First-principles data

tetragonal (P42/nmc) Hf0.5Zr0.5O2 with Ce on 6.25% of the cation sites, clamped to the polar phase's (001) plane at 0% biaxial strain, in its own lowest orientation, one quasi-random Hf15Zr15Ce2O64 cell
functional: r²SCAN+rVV10
average QTAIM atomic charge of Ce: 2.42 e
average QTAIM atomic charge of Hf: 2.73 e
average QTAIM atomic charge of Zr: 2.69 e
average QTAIM atomic charge of O: -1.35 e

P42/nmc HfO2 with 6.25 cation% Ce layered plane by plane into adjacent cation planes normal to the polar phase's c-axis, unstrained Hf30Ce2O64 supercell
functional: r²SCAN+rVV10
average QTAIM atomic charge of Ce: 2.42 e
average QTAIM atomic charge of Hf: 2.74 e
average QTAIM atomic charge of O: -1.36 e

P21/c HfO2 with 12.5% of the cations replaced by Ce, +2% biaxial strain relative to the polar phase's (001) plane, lowest-energy orientation for this phase, one Hf28Ce4O64 SQS cell
functional: r²SCAN+rVV10
average QTAIM atomic charge of Ce: 2.41 e
average QTAIM atomic charge of Hf: 2.72 e
average QTAIM atomic charge of O: -1.34 e

Ce-substituted Pca2₁ ZrO2, 6.25% of cation sites, (001) growth plane, -3% biaxial strain, disorder represented by a single quasi-random Zr30Ce2O64 supercell
functional: r²SCAN+rVV10
average QTAIM atomic charge of Ce: 2.40 e
average QTAIM atomic charge of Zr: 2.68 e
average QTAIM atomic charge of O: -1.33 e

polar orthorhombic (Pca21) ZrO2 with Ce on 12.5% of the cation sites, (111) film at -2% biaxial strain, one quasi-random Zr28Ce4O64 cell
functional: r²SCAN+rVV10
average QTAIM atomic charge of Ce: 2.41 e
average QTAIM atomic charge of Zr: 2.69 e
average QTAIM atomic charge of O: -1.33 e